DFT results

At the LDA + Kubo-Greenwood on PBEsol geometries level, site-exchange disorder in Al5Mo in R-3c (direction-averaged, atomic motion neglected, long-range order -0.01, ordered limit 1, random limit 0) (remark: not checked against measurements; a cell changed shape, which a film might not allow) shows a residual resistivity of 120 μΩ cm. At the scalar-relativistic Hartree-Fock level, an isolated pair of neutral Ne and Zr atoms (lowest electronic state found, spin-unrestricted) (remark: unlike r2SCAN's) shows a net number of unpaired spins (0.6 Å apart) of 2, a net number of unpaired spins (0.8 Å apart) of 4, a net number of unpaired spins (0.9 Å apart) of 4, a net number of unpaired spins (1 Å apart) of 4, a net number of unpaired spins (1.1 Å apart) of 2 and a net number of unpaired spins (1.2 Å apart) of 2. At the rev-vdW-DF2 on r²SCAN+rVV10 geometries level, 1T-HfSe2 monolayer, free-standing, with one top-side Se point vacancy and one Mg atom (remark: not checked against measurements; may not be converged) shows a barrier to pass through the sheet from where it lands (from above) of 2.38 eV and a barrier to pass through the sheet from where it lands (from below) of 1.62 eV. At the optB88-vdW//rev-vdW-DF2 level, Mo(110) with adsorbed Mo(C2H4)Cl3 (remark: the same calculation in rev-vdW-DF2 missed its lab check) shows a formation energy (against Mo(s), CH4(g), HCl(g) and H2(g)) of -3.89 eV. According to RPBE on r²SCAN+rVV10 geometries, the short-circuited Cr/BaTiO3/Cr heterostructure (tetragonal P4mm film, all layers (001)-oriented) (16 cation planes thick, ending in TiO2 below and BaO above, bcc Cr strained to fit the film, single domain, polarized away from the top interface, reached by spontaneous reversal from the opposite polarity) (remark: the same calculation in HSE06 missed its lab check; carriers spilled into the film in r2SCAN+rVV10, so barriers and fields reflect a pinned band edge, not the interface) has an electron barrier (interface that the polarization points away from) of -0.50 eV, an electron barrier (interface that the polarization points toward) of 0.02 eV, a hole barrier (interface that the polarization points away from) of 2.41 eV and a hole barrier (interface that the polarization points toward) of 1.90 eV. At the r²SCAN+rVV10 level, the reaction HfI4 → HfI3* + I* at a full inhibitor layer of butanal (bound by butanal → C4H7O* + ½ H2; 3.8 per nm²) on clean Ru(0001) surface (1.57 nm² surface unit cell) (remark: not checked against measurements; the inhibitors move aside, over an unknown barrier) shows a reaction energy (from the separated reactants to the adsorbed products) of -2.63 eV. At the one-shot HSE06 on r²SCAN+rVV10 orbitals and geometries level, a free-standing (100) film of 8 cation layers cut from rock salt (Fm-3m) MgO (2×2 cell, with 4 H2O taken up on each face per 35 Å² cell) (remark: not checked against measurements; sensitive to the arrangement of H; the k-mesh can miss a band edge) shows an ionisation energy (mean of both faces) of 5.78 eV, an electron affinity (mean of both faces) of 0.97 eV and a calculated band gap (counting any surface states) of 4.81 eV. At the PBE0-D3(BJ)//ωB97X-D3(BJ) level, the gas-phase oxidative addition Ru(chd)(CO)2 + H2 → RuH2(chd)(CO)2 (chd: 1,3-cyclohexadiene) (remark: the same calculation in ωB97M-V missed its lab check on activation energies; a lower saddle may exist) shows a transition-state enthalpy at 298 K (relative to the separated reactants, singlet path, step 2 of 2) of -47.0 kJ/mol. At the r²SCAN + transition-state theory with a kT/h prefactor level, oxygen vacancy (V_O) close to the interface between amorphous SiO2 and amorphous InGaZnO4 (model 2) (1.8 Å into the amorphous SiO2 from interface 2, total charge +1, reaction: H in the O vacancy → the vacancy + H on a nearby anion) (remark: one path at one site in one model; not checked against measurements) shows a log10 of the zero-point-corrected forward rate per second (at 125 °C) of -14.5, a log10 of the zero-point-corrected forward rate per second (at 400 °C) of -3.1, a log10 of the zero-point-corrected reverse rate per second (at 125 °C) of 10.8 and a log10 of the zero-point-corrected reverse rate per second (at 400 °C) of 11.9. At the r²SCAN ΔSCF on r²SCAN+rVV10 geometries level, a surface O atom (bonded to 4 Zn; 1.0 Å below the surface's top heavy atom; one of 8 alike) of clean wurtzite ZnO(10-10) shows a core-level O 1s binding energy (from the vacuum level, calibrated to one measured line) of 535.83 eV, a core-level O 1s binding-energy shift (relative to the substrate's own line) of 0.37 eV, an initial-state part of the O 1s shift (relative to the substrate's own line) of 0.25 eV and a final-state (screening) part of the O 1s shift (relative to the substrate's own line) of 0.12 eV. According to HISS, interstitial O in amorphous In-Ga-Zn oxide (In:Ga:Zn = 2:1:2) (at a site where it rests at charge 0 as a peroxide ion, with O bonded to Zn at 2.10 Å, In at 2.20 Å, In at 2.21 Å, and O bonded to In at 2.28 Å, In at 2.41 Å, In at 2.51 Å) (remark: a learned potential made the glass; not checked against measurements, and a related check on crystals missed; a single hole may be bound too weakly; one site in one model) has an effective correlation energy U of -1.64 eV. At the CCSD(T)//ωB97X-D3(BJ) level, the gas-phase dissociation Et2S2 → CH3CHSSCH2CH3 + H (parent molecule: diethyl disulfide) (remark: not checked against measurements) shows a bond dissociation energy at 0 K of 4.00 eV. According to transition-state theory on ωB97M-V//r²SCAN+rVV10, the reaction N-H* + HfCl4 → N-HfCl3* + HCl at a full inhibitor layer of hexafluoroacetylacetone (enol) (bound by Hhfac + NH2* → C5HO2F6* + NH3; 1.7 per nm²), less one molecule per cell, on amorphous Si3N4 with 4.3 NH2 and 4.3 NH per nm² (1.16 nm² cell, gas at 10 Pa) (remark: not checked against measurements; an unconfirmed saddle; its edge-sharing tetrahedra may be unusually reactive; one patch of a glass that a learned potential made; the slab has a lower form; with estimated vibrations) has a log10 of the net rate per site in s⁻¹, ignoring competing reactions (150 °C) of -3.3, a log10 of the net rate per site in s⁻¹, ignoring competing reactions (250 °C) of 0.0 and a log10 of the net rate per site in s⁻¹, ignoring competing reactions (350 °C) of 2.2. At the r²SCAN+rVV10 level, aniline adsorbed on a free monolayer of h-BN (coverage 0.74 per nm², intact) shows a net Bader charge on the adsorbate of 0.02 e and a vacuum level shift on adsorption of 0.20 eV. According to transition-state theory on r²SCAN+rVV10, the reaction Si-H + CH3OH → Si-OCH3 + H2 of one molecule with one Si-H bond in hydrogenated amorphous silicon carbonitride (SiCN:H) with 39% H (modelled as Si36N22C28H54) (at one 1.49 Å bond picked as typical, with the attacked Si bonded to 1 H, 2 N and 1 C, and the leaving H to 1 Si) (remark: not checked against measurements; the glass is a bond-switching model; no tunnelling or back reaction) has a log10 of the prefactor in s⁻¹ (including the zero-point term, 900 °C) of 13.1. At the PBEsol on HSE06 geometries level, N_O in bixbyite In2O3 (charge state 0, total spin 1/2, approximate point group C1) shows a net spin on all the In atoms of 0.01 electrons, a net spin on all the N atoms of 0.72 electrons and a net spin on all the O atoms of 0.27 electrons.